At the rev-vdW-DF2 level, the band of the O-H stretch of hydrogen-bonded OH bonded to Si (the higher in wavenumber of 2 such; one mode per cell) at the reacting site after the step Hf-O-H* + AlMe3 → Hf-O-AlMe2* + CH4 (earlier: HfCl4 binds at O-H and loses Cl as HCl, then H2O replaces the grafted group's Cl with OH, releasing HCl (three times)) on alpha-cristobalite SiO2 (101) surface carrying 4.9 × 10¹⁴ single silanols/cm² (lateral cell size 1.6 nm²) (remark: such values missed their lab check in r2SCAN+rVV10; the product may have lower forms) shows a harmonic wavenumber of 3399 cm-1. At the HSE06 level, a lithium-for-aluminum substitution in MgAl2O4 spinel shows a zero phonon line (electron capture at charge -1) of 5.38 eV, a relaxation energy (electron capture at charge -1) of 1.31 eV, a mean phonon energy (electron capture at charge -1) of 75 meV, a lower bound on the Huang Rhys factor (electron capture at charge -1) of 17.6, a classical barrier to nonradiative capture (electron capture at charge -1) of 3.15 eV and an emission peak if radiative (electron capture at charge -1) of 4.06 eV. According to HSE06 (relaxed in HSE06) + transition-state theory with r²SCAN prefactors, O-vacancy defect in a-In-Ga-Zn-O of metal composition In:Ga:Zn = 1:4:1 (atomic) (model 5 (174 atoms/cell)) (remark: a learned potential made the glass; not checked against measurements) has a log10 of the diffusivity's Arrhenius prefactor in cm²/s (charge +2, 100 to 400 °C) of -1.0. According to PBEsol, Rh randomly substituted for W in cubic W in Im-3m (3.0 defects per 100 lattice sites) has a typical distance from Rh to the nearest Rh of 5.32 Å, a typical distance from Rh to the nearest W of 2.72 Å and a typical distance from W to the nearest W of 2.70 Å. According to r2SCAN, the P-decorated coherent Ir(111)/Ru(0001) interface (most stable site, one solute atom per 0.77 nm², matched at 1:1 surface cells, rotated by 0°, Ru strained by 0.5% and 0.5%) (remark: an idealized interface, with no sites tried inside the Ru) has a shortest P-Ir distance from the solute of 2.44 Å, a Bader charge of the P solute of 0.15 e and a Voronoi volume of the P solute of 14.1 Å³. According to r²SCAN + T-matrix and Boltzmann transport, a carbon-for-tellurium substitution in cubic ZnTe (1E20 defects/cc, defect charge -2, free-carrier scattering off) (remark: this method missed its lab check on dopants that give free carriers; the defect's scattering is probably a little low) has a mean phonon-defect scattering rate (0.5 THz) of 0.16 ns⁻¹, a mean phonon-defect scattering rate (1 THz) of 2.9 ns⁻¹, a mean phonon-defect scattering rate (1.5 THz) of 31 ns⁻¹ and a mean phonon-defect scattering rate (2 THz) of 100 ns⁻¹. According to r²SCAN+rVV10, cerium-doped ZrO2, monoclinic P21/c polymorph, 12.5% cation-site doping (Zr28Ce4O64 SQS supercell, one configuration, matched to the polar phase's (111) plane at +2% biaxial strain, own lowest-energy orientation) (remark: not checked against measurements) has an energy relative to the polar Pca21 film of 5.0 meV per formula unit. According to r²SCAN+rVV10 with PBEsol's Born charges and ε∞, Sr-deficient perovskite SrHfO3 with 1 Sr-site vacancy and 2 Sr-site Bi per 8 f.u. (most favorable arrangement found, cell and ions relaxed, space group Pm, pseudo-cubic axes with a ≤ b ≤ c, monodomain fixed-strain response at 0 K) (remark: this method missed its lab check; the cell is polar, so this may be a frozen ferroelectric's response) has a lowest principal static permittivity of 25.1, a middle principal static permittivity of 35.9 and a highest principal static permittivity of 40.3. According to HSE06 on r²SCAN geometries, an O atom (bonded to 2 In and 1 Zn; 3.22 Å from the defect) at an O vacancy (charge +2; the missing O was bonded to 1 In, 1 Ga and 2 Zn; nearest metals Ga at 2.1 Å, Zn at 2.4 Å, In at 2.6 Å, Zn at 2.8 Å and In at 3.1 Å) in amorphous mixed oxide of indium, gallium and zinc in the atomic proportions 2:1:2 (remark: such values missed their lab check; a learned potential made the glass; includes a lasting rearrangement of the glass) has a quadrupole coupling C_Q of ¹⁷O of 4.15 MHz. At the r²SCAN+rVV10 on rev-vdW-DF2 geometries level, an ordered monolayer of the phosphonic acid C12H27O3P (R-PO(OH)2 → RPO3* + H2, R = dodecyl) on bare Al(111) (remark: not checked against measurements; a thicker slab binds a little more weakly; a small difference, which magnifies errors; at one density or more, the molecules pull a cation off the surface, and may etch it) shows a reaction energy per added molecule (on going from 4.15 to 4.84 per nm², negative if favourable) of -9.3 eV. According to PBEsol on r²SCAN geometries, solute Pt atoms in tetragonal Ta4N5 in I4/m (chemical potentials bounded by the elemental phases or spontaneous vacancy formation, competing compounds not considered) (remark: not checked against measurements) has an equilibrium activation energy of diffusion as an interstitial, from its most stable site (Ta-rich) of 7.48 eV and an equilibrium activation energy of diffusion as an interstitial, from its most stable site (N-rich) of 6.15 eV. At the RPBE on rescaled PBEsol geometries level, the solute Al on the (111) surface of Ir in Fm-3m (unreconstructed, with the B step (close-packed, with a triangular microfacet), on the vicinal (332) surface with terraces 12.5 Å wide, one Al per 8.1 Å of step, relative to Al in place of a top-layer Ir atom in the terrace's middle) (remark: not checked against measurements) shows a site energy (in place of a step-edge Ir atom) of -0.37 eV, a site energy (in place of a top-layer Ir atom at the step's foot) of 0.32 eV, a site energy (attached to the step as an adatom, with the extra Ir atom at the bulk's energy) of 0.10 eV and a site energy (as an adatom on the terrace, with the extra Ir atom at the bulk's energy) of 0.84 eV. According to a collision-limit estimate on r²SCAN-D4//PBE0-D3(BJ) with Lindemann falloff, the gas-phase reaction Ru(Me-amd)2(CO)2 → Ru(Me-amd)2(CO) + CO (Me-amd: N,N'-dimethylacetamidinate) (remark: not checked against measurements) has a log10 of an upper bound on the rate constant in s⁻¹ (300 °C, in 100 Pa of N2) of 0.0. According to harmonic transition-state theory on r²SCAN+rVV10//rev-vdW-DF2, (CH3)2NNH2* → N(CH3)2* + NH2* on CO-precovered Ru(0001) (9.8 CO/nm²) (simulation cell of 1.02 nm² in the surface plane) (remark: the same calculation in rev-vdW-DF2 missed its lab check on clean surfaces' barriers; the layer rearranges into a higher form than its reference, and a lower one may exist; any barrier to entering the layer is left out; may be too fast, as any rise to the separated fragments isn't counted) has a log10 of the reaction probability per collision from the gas (300 °C, if the layer doesn't block it) of -0.6. According to RPBE on r²SCAN geometries, Cd migration by the vacancy mechanism in Rh in Fm-3m (on Rh's site, paired with a vacancy of Rh) (remark: the same calculation in r2SCAN missed its lab check on differences between solutes) has an activation energy of diffusion with equilibrium vacancies of 3.19 eV and an activation energy of diffusion at a fixed vacancy concentration of 1.44 eV. At the HSE06 on r²SCAN geometries level, an O atom (bonded to 4 In at 2.11 to 2.52 Å) in amorphous mixed oxide of indium, gallium and zinc in the atomic proportions 3:1:1 (quenched structure 8, no defects) (remark: such values missed their lab check; a learned potential made the glass) shows a quadrupole coupling C_Q of ¹⁷O of 3.36 MHz. At the r2SCAN level, a Ga atom (bonded to 4 O; 3.30 Å from the defect) at interstitial H (charge -1; as H on metal; nearest metals Zn at 1.6 Å, Zn at 1.7 Å, Zn at 2.8 Å, Zn at 3.1 Å and Zn at 3.2 Å) in amorphous Ga-Zn oxide (Ga:Zn = 1:5) (remark: not checked against measurements; a learned potential made the glass; usually not the lowest form at this charge; includes a lasting rearrangement of the glass; without the cell's charged background, about 0.2 eV higher per unit of positive charge; with the core hole its sign may differ) shows an initial-state Ga 1s binding-energy shift (relative to its element's mean in the defect-free film) of 0.21 eV and an initial-state Ga 1s binding-energy shift (relative to the same atom without the defect) of 0.02 eV. At the optB88-vdW//rev-vdW-DF2 level, ZrF4(g) + 2 Si2H6(g) → ZrSi2(s) + 2 SiF2(g) + 6 H2(g) (remark: this method missed its lab check, putting depositions too far uphill) shows an electronic reaction energy of 1.93 eV, a reaction free energy with each gas at 1 bar (200 °C) of -0.97 eV, a reaction free energy with each gas at 1 bar (300 °C) of -1.51 eV and a reaction free energy with each gas at 1 bar (400 °C) of -2.06 eV. At the LAK on r²SCAN geometries level, an O atom (bonded to 2 Ga and 2 Zn; 2.50 Å from the defect) at an O vacancy holding two H (charge 0; as two H on metals; the missing O was bonded to 1 Ga and 3 Zn; nearest metals Zn at 1.7 Å, Zn at 2.0 Å, Ga at 2.3 Å, Zn at 2.9 Å and Ga at 3.2 Å) in amorphous mixed oxide of indium, gallium and zinc in the atomic proportions 1:3:2 (remark: such values missed their lab check; a learned potential made the glass) shows a quadrupole coupling C_Q of ¹⁷O of 2.77 MHz. At the r²SCAN+rVV10 level, Cl2 adsorbed on bare bixbyite In2O3(111) (coverage 0.56 per nm², intact) (remark: at best metastable, as a reacted form is lower in r2SCAN+rVV10) shows a net Bader charge on the adsorbate of -0.09 e and a vacuum level shift on adsorption of -0.05 eV. At the r²SCAN with a full core hole level, an O atom (neighbours Ga at 1.82 Å (which has 4 O), Ga at 1.85 Å (5 O), In at 2.22 Å (6 O)) in amorphous mixed oxide of indium, gallium and zinc in the atomic proportions 2:3:1 (pristine, quenched model 3, 1 eV broadening, energies calibrated against the measured ZnO peak) (remark: not checked against measurements; a learned potential made the glass) shows a peak cross-section of the O K-edge absorption (1st of 2 peaks) of 0.95 Mb and a peak cross-section of the O K-edge absorption (2nd of 2 peaks) of 1.01 Mb. At the r²SCAN+rVV10 level, the reaction SnCl2(g) → SnCl2* (addition to dangling bonds; the Sn atom bridges the two sites) at neighbouring atoms of two dimers in one row (bare Ge and bare Ge) on clean Ge(001)-2×1 (2.56 nm² cell) (remark: the saddle may be that of another motion) shows a zero-point correction to the activation barrier (from the adsorbed state) of -0.01 eV and a zero-point correction to the transition-state energy (relative to the separated reactants) of 0.02 eV. According to binary-encounter-Bethe (BEB) theory on Hartree-Fock orbitals with an ωB97M-V threshold, gaseous ZnCl2(AsH3) (name: (arsine)dichlorozinc) (remark: this method missed its lab check) has a peak total electron-impact ionization cross section of 13.7 Å². According to r²SCAN+rVV10, AlN(10-10) with one OH on each top Al and one H on each top N, after adsorption of 8.6 HCl per nm² (lateral cell area of 0.93 nm²) (remark: a rebuilt layer, which a real surface needn't reach; from a provisional projection; the starting surface has a lower form) has a mean H-N ICOHP (added H bonded to 1 N) of -8.38 eV and a mean H-N bond order ICOBI (added H bonded to 1 N) of 0.78. According to r²SCAN+rVV10, a C atom (in CH3; bonded to 3 H, and to Ga of the surface) of reacted SiHMe3 (split into C2H7Si (on N) and CH3 (on Ga)) on clean GaN(10-10) (1.01 nm⁻² coverage) (remark: other products may be lower) has a bond length C-H of 1.09 Å, a bond length C-Ga (to the surface) of 1.97 Å and a height above the adsorbate-free surface's top heavy atom of 2.0 Å. At the r²SCAN with half a core hole level, an O atom (neighbours Ga at 1.87 Å (which has 5 O), Ga at 1.87 Å (4 O), Ga at 1.96 Å (5 O)) in low-density amorphous structure of InGaZnO4 at 4.75 grams per cubic centimetre (pristine, quenched model 7, 1 eV broadening, energies calibrated against the measured ZnO peak) (remark: such values missed their lab check; a learned potential made the glass) shows an onset of the O K-edge absorption (where the cross-section reaches 0.25 Mb) of 533.46 eV, a centroid of the O K-edge absorption (over 528 to 548 eV) of 539.28 eV, a peak energy of the O K-edge absorption (1st of 2 peaks) of 537.6 eV and a peak energy of the O K-edge absorption (2nd of 2 peaks) of 538.9 eV. According to RPBE//rev-vdW-DF2, AlI3* on acac-precovered Al3Sc(111) (mixed Al–Sc termination, 2.5 acac ligands/nm²) (2.03 nm² cell, acac: acetylacetonate) (remark: the same calculation in rev-vdW-DF2 missed its lab check on clean surfaces; the layer rearranges into a higher form than its reference, and a lower one may exist; an adsorbed state may be short-lived; the clean surface's cell may differ in width) has a change in adsorption energy from the clean surface (positive if weaker) of 2.29 eV. At the HSE06 level, a vanadium-for-gallium substitution in β-Ga2O3 (6-coordinate Ga site, mean Ga–O bond length 2.00 Å, spin-only moments 1 μB (charge +1) and 2 μB (charge 0)) (remark: the host also self-traps holes; such values missed their lab check) shows an emission width at 0 K (hole capture at charge 0) of 0.57 eV. According to rev-vdW-DF2, the splitting of surface-bound CHCHCHCHC into surface-bound CHCHC and C2H2 on the Si-terminated (210) face of HfSi (b shortest, a longest) (remark: a much lower path may exist) has a C-C distance in the transition state (breaking bond) of 1.87 Å, a magnitude of the transition state's imaginary frequency (rigid slab) of 258 cm-1, a net Bader charge on the adsorbate in the transition state of -3.44 e and a zero-point correction to the forward barrier of -0.08 eV. At the r2SCAN level, a P vacancy with added F near the interface of pseudomorphic In0.5Ga0.5As on InP(001) (located in InP, interface 1 at a distance of 2.3 Å) (remark: one site in one model; not checked against measurements) shows a binding energy (positive if bound) relative to a free F atom (charge +2 before and after) of 5.61 eV, a binding energy (positive if bound) relative to a free F atom (charge +1 before and after) of 4.63 eV and a binding energy (positive if bound) relative to a free F atom (Fermi level at the VBM of In0.5Ga0.5As) of 4.91 eV. According to r²SCAN on r²SCAN+rVV10 geometries, a C atom (in C2F3; bonded to 2 F and C, and to Si of the surface) of reacted hexafluorobutadiene (split into C2F3 (on N and Si), C2F2 (on N and Si) and F (on Si)) on adsorbate-free β-Si3N4(0001) (0.67 nm⁻² coverage) (remark: the surface is metastable, as it has a lower form; other products may be lower) has a Bader charge of C (ground state) of 0.73 e. According to HSE06, Nb on Hf's site next to Y on Hf's site in monoclinic HfO2 in P21/c (in its lowest form at each charge) (remark: not checked against measurements) has a relaxation volume (charge 0) of 3.0 Å³, a slope of the formation energy with tensile biaxial strain in the (001) plane (charge 0) of -46 meV/% and a slope of the formation energy with tensile strain under uniaxial stress along [100] (charge 0) of -16 meV/%.